{"formula": "BiMg2I", "sg": "I-42d", "case": "(110) slab", "xc": "r2SCAN+rVV10", "surface energy [J/m2]": 0.3}
{"formula": "Cr8InCd3AsS15", "sg": "Pm", "case": "(100) slab", "xc": "r²SCAN", "remark": "may be polar", "surface energy [J/m2]": 0.9}
{"formula": "Cr2NbC2", "sg": "P-3m1", "case": "(0001) slab", "xc": "r²SCAN", "surface energy [J/m2]": 1.6}
{"formula": "Ti2N2S", "sg": "P63/mmc", "case": "(0001) slab", "xc": "r²SCAN", "surface energy [J/m2]": 0.8}
{"formula": "Fe11Nb6Zr2", "sg": "P-6m2", "case": "(11-20) slab", "xc": "r²SCAN", "surface energy [J/m2]": 2.6}
{"formula": "Ni4CoLa", "sg": "Cmmm", "case": "(201) slab", "xc": "r²SCAN", "surface energy [J/m2]": 1.7}
{"formula": "GaFe5Mn2N8", "sg": "I-4m2", "case": "(101) slab", "xc": "r²SCAN", "surface energy [J/m2]": 1.4}
{"formula": "Be4Ga2Ge3SiN10", "sg": "P21", "case": "(10-2) surface", "xc": "r²SCAN", "surface energy [J/m2]": 1.5}
{"formula": "InTiCo2", "sg": "P4/mmm", "case": "(102) slab", "xc": "r²SCAN", "surface energy [J/m2]": 1.9}
{"formula": "AlFe4Ta2Si", "sg": "P4/mmm", "case": "(101) slab", "xc": "r²SCAN", "surface energy [J/m2]": 2.8}
{"formula": "pyrite-type SiN2", "case": "(100) slab", "xc": "r2SCAN+rVV10", "surface energy [J/m2]": 2.8}
{"formula": "ZrRuSe", "sg": "F-43m", "case": "(100) surface", "xc": "r²SCAN", "surface energy [J/m2]": 1.6}
{"formula": "VCr2Mn2CuS8", "sg": "Imm2", "case": "(121) slab", "xc": "r²SCAN", "surface energy [J/m2]": 0.6}
{"formula": "CuNiFe2", "sg": "P4/mmm", "case": "(100) slab", "xc": "r²SCAN", "surface energy [J/m2]": 2.3}
{"formula": "CoEr6Br10", "sg": "P-1", "case": "(010) slab", "xc": "r2SCAN+rVV10", "surface energy [J/m2]": 0.2}
{"formula": "HgBaO2", "sg": "I4/mcm", "case": "(114) slab", "xc": "r²SCAN", "surface energy [J/m2]": 0.5}